When the reaction IrH(PF3)4(g) + 1/2 CH3OH(g) → Ir(s) + 4 PF3(g) + 1/2 CH4(g) + 1/2 H2O(g) is calculated with ωB97M-V with measured sublimation enthalpies (remark: this method missed its lab check), the enthalpy of reaction at 298 K is 1.77 eV.

We ran CCSD(T) with measured sublimation enthalpies and rev-vdW-DF2's formation energy of the solid on the reaction Ni(Me-amd)2(g) + 5 AlH3(N(CH3)3)(g) → NiAl3(s) + 2 AlH2(Me-amd)(g) + 5 N(CH3)3(g) + 11/2 H2(g) (Me-amd: N,N'-dimethylacetamidinate) and found that its enthalpy of reaction at 298 K is -3.12 eV.

We ran ωB97M(2) with measured sublimation enthalpies and rev-vdW-DF2's formation energy of the solid on the reaction WOF4(g) + 5 SiH3Cl(g) → WSi2(s) + 2 SiF2(g) + SiO(g) + 5 H2(g) + 5 HCl(g) (remark: the same calculation in ωB97M-V missed its lab check) and found that its enthalpy of reaction at 298 K is 3.26 eV.

When the reaction Co(iPr-dad)2(g) + 1/3 Si3H8(g) → CoSi(s) + 2 CH3CH(CH3)NCCHNC(CH3)CH3(g) + 10/3 H2(g) (iPr-dad: 1,4-diisopropyl-1,4-diazabutadiene) is calculated with ωB97M(2) with measured sublimation enthalpies and rev-vdW-DF2's formation energy of the solid (remark: the same calculation in ωB97M-V missed its lab check), the enthalpy of reaction at 298 K is 2.37 eV.

We ran ωB97M-V with measured sublimation enthalpies and rev-vdW-DF2's formation energy of the solid on the reaction of gaseous TaI5 with 13/4 SiH2I2(g) to give solid TaSi2, 5/4 SiI4(g) and 13/2 HI(g) (remark: this method missed its lab check) and found that its enthalpy of reaction at 298 K is 1.60 eV.

We ran ωB97M-V with measured sublimation enthalpies and rev-vdW-DF2's formation energy of the solid on the reaction Ti(N(CH3)2)4(g) + Al(CH3)3(g) + 7/2 H2(g) → TiAl(s) + 4 HN(CH3)2(g) + 3 CH4(g) (remark: this method missed its lab check) and found that its enthalpy of reaction at 298 K is -1.46 eV.

We ran ωB97M(2) with measured sublimation enthalpies on the reaction Rh(MeCp)(chd)(g) → Rh(s) + chd(g) + cyclo[C(CH2)CHCHCHCH](g) + 1/2 H2(g) (chd: 1,3-cyclohexadiene) (remark: the same calculation in ωB97M-V missed its lab check) and found that its enthalpy of reaction at 298 K is 1.64 eV.

When the reaction Ni(CH2CHCH2)Cp(g) + 2 SiH3N(CH3)2(g) → NiSi2(s) + CpH(g) + CH3CHCH2(g) + 2 HN(CH3)2(g) + H2(g) is calculated with ωB97M(2) with measured sublimation enthalpies and rev-vdW-DF2's formation energy of the solid (remark: the same calculation in ωB97M-V missed its lab check), the enthalpy of reaction at 298 K is -0.31 eV.

When the reaction 2 IrF6(g) + 15 AlH(CH3)2(g) → Ir2Al9(s) + 6 Al(CH3)F2(g) + 9 CH3(g) + 15 CH4(g) is calculated with ωB97M(2) with measured sublimation enthalpies and rev-vdW-DF2's formation energy of the solid (remark: the same calculation in ωB97M-V missed its lab check), the enthalpy of reaction at 298 K is -35.42 eV.

We ran ωB97M-V with measured sublimation enthalpies and rev-vdW-DF2's formation energy of the solid on the reaction Ru(EtCp)2(g) + Al(CH3)3(g) → RuAl(s) + 2.12 cyclo[C(CHCH3)CHCHCHCH](g) + 7/10 H2(g) + 2.16 CH4(g) (remark: this method missed its lab check) and found that its enthalpy of reaction at 298 K is 0.55 eV.

When the reaction 2 Ni(CH2CHCH2)Cp(g) + SiHCl3(g) + 3 H2(g) → Ni2Si(s) + 2 CpH(g) + 2 CH3CHCH2(g) + 3 HCl(g) is calculated with CCSD(T) with measured sublimation enthalpies and rev-vdW-DF2's formation energy of the solid, the enthalpy of reaction at 298 K is -0.49 eV.

We ran ωB97M(2) with measured sublimation enthalpies and rev-vdW-DF2's formation energy of the solid on the reaction RuH2(PF3)4(g) + 18 AlH3(N(CH3)3)(g) → RuAl6(s) + 12 AlH2F(g) + 18 N(CH3)3(g) + 10 H2(g) + 4 PH3(g) (remark: the same calculation in ωB97M-V missed its lab check) and found that its enthalpy of reaction at 298 K is 2.57 eV.

When the reaction 1/2 [ScBr3]2(g) + 3 [AlI3]2(g) + 6 H2(g) → Al3Sc(s) + 3 AlBrI2(g) + 12 HI(g) is calculated with ωB97M-V with measured sublimation enthalpies and rev-vdW-DF2's formation energy of the solid (remark: this method missed its lab check), the enthalpy of reaction at 298 K is 14.50 eV.

When the reaction Mo(CH2CHCH2)Cp(CO)2(g) + 14/3 O3(g) → Mo(s) + 6 CO2(g) + 4 CO(g) + 5 H2(g) is calculated with ωB97M(2) with measured sublimation enthalpies (remark: the same calculation in ωB97M-V missed its lab check), the enthalpy of reaction at 298 K is -35.38 eV.

We ran CCSD(T) with measured sublimation enthalpies on the reaction Ru(dmbd)(CO)3(g) + 15 H2O(g) → Ru(s) + 9 CO2(g) + 20 H2(g) (dmbd: 2,3-dimethylbutadiene) and found that its enthalpy of reaction at 298 K is 6.29 eV.

We ran ωB97M(2) with measured sublimation enthalpies and rev-vdW-DF2's formation energy of the solid on the reaction 13/3 Al(CH3)3(g) + TiF4(g) → Al3Ti(s) + 4/3 AlF3(g) + 13/2 C2H6(g) (remark: the same calculation in ωB97M-V missed its lab check) and found that its enthalpy of reaction at 298 K is -4.60 eV.

When the reaction NiCl2(g) + SiH3Cl(g) → NiSi(s) + Cl2(g) + H2(g) + HCl(g) is calculated with ωB97M-V with measured sublimation enthalpies and rev-vdW-DF2's formation energy of the solid (remark: this method missed its lab check), the enthalpy of reaction at 298 K is 0.29 eV.

We ran CCSD(T) with measured sublimation enthalpies and rev-vdW-DF2's formation energy of the solid on the reaction Ir(EtCp)(cod)(g) + SiCl4(g) + 9/2 H2(g) → IrSi(s) + cyclo[C(CHCH3)CHCHCHCH](g) + 2 C2H4(g) + C2H2(g) + 2 CH4(g) + 4 HCl(g) (cod: 1,5-cyclooctadiene) and found that its enthalpy of reaction at 298 K is 3.92 eV.

When the reaction 3 Ir(acac)3(g) + 5/2 Si2H6(g) → Ir3Si5(s) + 9/2 CH3CHCH2(g) + 9 CH2CO(g) + 9/2 C2H4(g) + 9/2 CO2(g) + 15/2 H2(g) (acac: acetylacetonate) is calculated with ωB97M(2) with measured sublimation enthalpies and rev-vdW-DF2's formation energy of the solid (remark: the same calculation in ωB97M-V missed its lab check), the enthalpy of reaction at 298 K is 9.18 eV.

When the reaction 3 RhCp(CO)2(g) + 2 Si2H6(g) → Rh3Si4(s) + 3 CpH(g) + 6 CO(g) + 9/2 H2(g) is calculated with ωB97M-V with measured sublimation enthalpies and rev-vdW-DF2's formation energy of the solid (remark: this method missed its lab check), the enthalpy of reaction at 298 K is -5.06 eV.

When the reaction 3 MoI4(g) + 1/2 Si2Cl6(g) + 3/2 H2(g) → Mo3Si(s) + 6 I2(g) + 3 HCl(g) is calculated with ωB97M(2) with measured sublimation enthalpies and rev-vdW-DF2's formation energy of the solid (remark: the same calculation in ωB97M-V missed its lab check), the enthalpy of reaction at 298 K is 3.10 eV.

When the reaction Pt(CH3)2(cod)(g) + SiH4(g) → PtSi(s) + 2 CH2CHCCH(g) + 4 H2(g) + 2 CH3(g) (cod: 1,5-cyclooctadiene) is calculated with ωB97M-V with measured sublimation enthalpies and rev-vdW-DF2's formation energy of the solid (remark: this method missed its lab check), the enthalpy of reaction at 298 K is 6.13 eV.

When the reaction 2 Al(CH3CH(CH2)CH3)3(g) + Ni(acac)2(g) → Ni(s) + 2 Al(CH3CH(CH2)CH3)2(acac)(g) + 2 CH3C(CH2)CH3(g) + H2(g) (acac: acetylacetonate) is calculated with ωB97M(2) with measured sublimation enthalpies (remark: the same calculation in ωB97M-V missed its lab check), the enthalpy of reaction at 298 K is -2.85 eV.

We ran CCSD(T) with measured sublimation enthalpies and rev-vdW-DF2's formation energy of the solid on the reaction MoO2Cl2(g) + 5 SiH3CH3(g) → MoSi2(s) + SiCl2(g) + 2 SiO(g) + 15/2 H2(g) + 5 CH3(g) and found that its enthalpy of reaction at 298 K is 10.23 eV.